α-cristobalite SiO2(101) with 4.9 single silanols per nm², band of the antisymmetric deformation of CH3 bonded to In (4 modes per cell) at the reacting site after the step Hf-O-H* + InMe3 → Hf-O-InMe2* + CH4 (earlier: HfCl4 binds at O-H and loses Cl as HCl, then H2O replaces the grafted group's Cl with OH, releasing HCl (three times)), 1.6 nm² cell
functional: rev-vdW-DF2
remark: not checked against measurements; the product may have lower forms
out-of-plane IR intensity per cell: 0.7 km/mol